Relaxed structures from a DFT study of PH2 adsorbed on Co/Si-terminated CoSi2(110)

They can include metastable forms and reference structures, such as a clean host or a free molecule. Learned potentials proposed many of the starting structures, and made any amorphous part.

A slab (Co30H2PSi60), relaxed in rev-vdW-DF2 with the first 54 atoms held:
93
Lattice="11.3475 0 0 -3.7825 10.6985 0 0 0 22.5" pbc="T T F"
Co 0 0 6
Si 6.935 0.446 6
Si 9.456 1.337 6
Co 5.043 1.783 6
Si 0.63 2.229 6
Si 3.152 3.12 6
Co -1.261 3.566 6
Si 5.674 4.012 6
Si 8.195 4.904 6
Co 3.783 5.349 6
Si -0.63 5.795 6
Si 1.891 6.687 6
Co -2.522 7.132 6
Si 4.413 7.578 6
Si 6.935 8.47 6
Co 2.522 8.915 6
Si -1.891 9.361 6
Si 0.63 10.253 6
Si 1.261 0.446 7.891
Co 8.195 0.892 7.891
Si 3.783 1.337 7.891
Si 6.304 2.229 7.891
Co 1.891 2.675 7.891
Si 8.826 3.12 7.891
Si 0 4.012 7.891
Co 6.935 4.458 7.891
Si 2.522 4.904 7.891
Si 5.043 5.795 7.891
Co 0.63 6.241 7.891
Si 7.565 6.687 7.891
Si -1.261 7.578 7.891
Co 5.674 8.024 7.891
Si 1.261 8.47 7.891
Si 3.782 9.361 7.891
Co -0.63 9.807 7.891
Si 6.304 10.253 7.891
Co 0 0 9.783
Si 6.935 0.446 9.783
Si 9.456 1.337 9.783
Co 5.043 1.783 9.783
Si 0.63 2.229 9.783
Si 3.152 3.12 9.783
Co -1.261 3.566 9.783
Si 5.674 4.012 9.783
Si 8.195 4.904 9.783
Co 3.783 5.349 9.783
Si -0.63 5.795 9.783
Si 1.891 6.687 9.783
Co -2.522 7.132 9.783
Si 4.413 7.578 9.783
Si 6.935 8.47 9.783
Co 2.522 8.915 9.783
Si -1.891 9.361 9.783
Si 0.63 10.253 9.783
Co 8.159 0.904 11.631
Co 1.89 2.665 11.608
Co 6.95 4.458 11.619
Co 5.687 8.02 11.629
Si 1.233 0.458 11.704
Si 3.807 1.364 11.728
Si 6.262 2.242 11.735
Si 8.838 3.119 11.704
Si -0.012 3.986 11.71
Si 2.538 4.9 11.685
Si 5.046 5.783 11.69
Co 0.626 6.221 11.654
Si 7.581 6.682 11.696
Si -1.265 7.574 11.687
Si 1.273 8.434 11.657
Si 3.794 9.367 11.667
Co -0.614 9.826 11.73
Si 6.287 10.27 11.689
Si 3.017 3.157 13.546
Si -0.644 5.781 13.521
Si 1.935 6.691 13.519
Si 4.421 7.554 13.521
Si 6.907 8.472 13.541
Co 2.558 8.915 13.504
Si -1.993 9.342 13.476
Co 11.295 0.029 13.57
Si 6.912 0.489 13.577
Si 9.359 1.315 13.563
Si 0.686 2.254 13.576
Co 10.086 3.531 13.579
Si 5.78 4.083 13.569
Si 8.181 4.874 13.56
Co 3.807 5.314 13.568
Co 8.82 7.122 13.567
Si 0.684 10.176 13.565
Co 4.981 1.939 13.68
P 4.193 0.815 15.379
H 2.88 0.844 15.921
H 4.939 0.25 16.45

A slab (Co30H2PSi60), relaxed in rev-vdW-DF2 with the first 54 atoms held:
93
Lattice="11.3475 0 0 -3.7825 10.6985 0 0 0 22.5" pbc="T T F"
Co 0 0 6
Si 6.935 0.446 6
Si 9.456 1.337 6
Co 5.043 1.783 6
Si 0.63 2.229 6
Si 3.152 3.12 6
Co -1.261 3.566 6
Si 5.674 4.012 6
Si 8.195 4.904 6
Co 3.783 5.349 6
Si -0.63 5.795 6
Si 1.891 6.687 6
Co -2.522 7.132 6
Si 4.413 7.578 6
Si 6.935 8.47 6
Co 2.522 8.915 6
Si -1.891 9.361 6
Si 0.63 10.253 6
Si 1.261 0.446 7.891
Co 8.195 0.892 7.891
Si 3.783 1.337 7.891
Si 6.304 2.229 7.891
Co 1.891 2.675 7.891
Si 8.826 3.12 7.891
Si 0 4.012 7.891
Co 6.935 4.458 7.891
Si 2.522 4.904 7.891
Si 5.043 5.795 7.891
Co 0.63 6.241 7.891
Si 7.565 6.687 7.891
Si -1.261 7.578 7.891
Co 5.674 8.024 7.891
Si 1.261 8.47 7.891
Si 3.782 9.361 7.891
Co -0.63 9.807 7.891
Si 6.304 10.253 7.891
Co 0 0 9.783
Si 6.935 0.446 9.783
Si 9.456 1.337 9.783
Co 5.043 1.783 9.783
Si 0.63 2.229 9.783
Si 3.152 3.12 9.783
Co -1.261 3.566 9.783
Si 5.674 4.012 9.783
Si 8.195 4.904 9.783
Co 3.783 5.349 9.783
Si -0.63 5.795 9.783
Si 1.891 6.687 9.783
Co -2.522 7.132 9.783
Si 4.413 7.578 9.783
Si 6.935 8.47 9.783
Co 2.522 8.915 9.783
Si -1.891 9.361 9.783
Si 0.63 10.253 9.783
Co 1.871 2.688 11.626
Co 0.625 6.236 11.614
Co 5.662 8.008 11.649
Co -0.612 9.807 11.611
Si 1.275 0.45 11.669
Co 8.206 0.891 11.713
Si 3.77 1.347 11.684
Si 6.284 2.216 11.694
Si 8.854 3.113 11.705
Si -0.036 4.016 11.739
Co 6.942 4.443 11.694
Si 2.518 4.91 11.701
Si 5.023 5.784 11.702
Si 7.571 6.71 11.675
Si -1.261 7.578 11.689
Si 1.271 8.459 11.697
Si 3.767 9.351 11.692
Si 6.318 10.223 11.666
Si 8.247 5.004 13.444
Si 6.853 0.412 13.484
Si 9.515 1.317 13.549
Si 5.586 3.994 13.495
Si 4.4 7.575 13.52
Si 6.952 8.483 13.521
Si -1.84 9.392 13.534
Co -3.747 10.694 13.509
Co 4.999 1.77 13.56
Si 0.654 2.233 13.553
Si 3.086 3.106 13.562
Co 3.749 5.353 13.576
Si -0.569 5.846 13.582
Si 1.815 6.659 13.569
Co -2.51 7.169 13.559
Co 2.508 8.889 13.573
Si 0.582 10.221 13.557
Co -1.282 3.635 13.662
H 9.885 3.664 15.332
H 7.77 2.842 15.381
P 9.104 2.331 15.559
